DFT results

Q: What does DD-r²SCAN give for a substitutional hafnium impurity at the indium site next to zinc on the gallium site in monoclinic indium gallium zinc oxide (InGaZnO4) in P2/m (ordered cation sublattice, most stable configuration taken separately for each charge state) (remark: the supercell may bias an open shell's anisotropy; not checked against measurements)?
A: The algebraically smallest eigenvalue of P_ij, the elastic dipole tensor, in the +1 charge state with E_F at the valence-band edge (positive if the crystal expands) is 1.5 eV, the intermediate principal value of the elastic dipole tensor (positive = expansive) for charge state +1, Fermi level at the VBM is 3.5 eV and the most positive principal value of the elastic dipole tensor for charge state +1, Fermi level pinned at the VBM (positive for an expansive defect) is 8.2 eV.